Calculated properties

rev-vdW-DF2//r2SCAN+rVV10 run on W(110) with 3.5 Br per nm² on its terrace, etch step *WBr2 + *Br → WBr3(g) (the W is an adatom, and takes Br from the terrace), 1.13 nm² cell (remark: not checked against measurements) finished: activation barrier = 1.08 eV, reverse barrier (from the adsorbed products) = 0.24 eV
r2SCAN+rVV10 run on SiO2(0001) (α-quartz, 9.7 geminal SiOH/nm²), etch step (*O)2Si(OH)2 + H2O(g) + H2O(g) → (*O)Si(OH)3 + *OH + H2O(g) (H2O breaking the Si-O back bond, with a second H2O as the proton's relay), 1.44 nm² supercell (remark: not checked against measurements; a better way to the gas may need less) finished: desorption energy of the gaseous product = 0.66 eV
r2SCAN with HSE06 band edges + a hydrogenic model with r2SCAN's band mass run on zinc-blende SiC, N on the C site (remark: this method missed its lab check) finished: transition level above valence band (+1/0) = 2.19 eV, transition level below conduction band (+1/0) = 0.04 eV [measured: SiC (3C, F-43m): defect level below the conduction band 54 meV, or 0.054 eV (for N, donor, level D1), defect level below the conduction band 54.2 meV (single crystal, for N, donor, C site, infrared transmission)]
HSE06 on r2SCAN+rVV10 geometries run on 180° domain wall on (11-20) in wurtzite-type ZnO containing an O vacancy, armchair inversion domain boundary, supercell charge +2, wall cross-section 116 Å² per defect, wall advancing without bending (remark: not checked against measurements) finished: barrier for the same area of wall without the defect = 0.965 eV
rev-vdW-DF2 run on Cl-precovered Mo(110) (5.3 Cl per nm²) with adsorbed MoO2Cl2, 1.12 nm² surface supercell (remark: the layer rearranges into a higher form than its reference, and a lower one may exist; an adsorbed state may be short-lived; it may split as it lands) finished: net Bader charge on the adsorbate = -2.15 e, work function change on adsorption = 0.57 eV, highest harmonic wavenumber of the adsorbate = 522 cm-1
rev-vdW-DF2 run on clean (101) facet of anatase-phase TiO2, ordered monolayer of the thiol C10H5F17S (R-SH → RS* + H*, R = 1H,1H,2H,2H-perfluorodecyl, H* on a surface anion), packing density 2.58 molecules/nm², 1 per supercell (remark: this kind of calculation missed its lab check; protons moved, so the layer isn't quite the equation's product) finished: monolayer thickness (from the uncoated surface's top atom to the molecules', not counting H) = 10.9 Å
rev-vdW-DF2 run on CH3C(O)CHCHCHC adsorbate on Rh(211) finished: shortest bond from adsorbate C to surface Rh = 2.00 Å, shortest bond from adsorbate O to surface Rh = 2.04 Å, longest C-C bond length within the adsorbate = 1.51 Å, C-O bond length within the adsorbate = 1.33 Å
PBE0-D3(BJ)//ωB97X-D3(BJ) run on the gas-phase dissociative electron attachment e⁻ + SiCl2(SH) → SiCl2 + SH⁻ (remark: not checked against measurements) finished: thermochemical threshold energy at 0 K = 0.00 eV